ZrVSe2Te2 (P2/m) by PBEsol+DMFT → maximum dynamically screened moment of a d shell in the paramagnetic state 1.343 Bohr magnetons, maximum instantaneous local moment of a d shell 2.203 Bohr magnetons, quasiparticle mass enhancement 2.367
Mo2IrRh (P4/mmm) by PBEsol+DMFT → maximum dynamically screened moment of a d shell in the paramagnetic state 0.058 Bohr magnetons, maximum instantaneous local moment of a d shell 1.762 Bohr magnetons, quasiparticle mass enhancement 1.101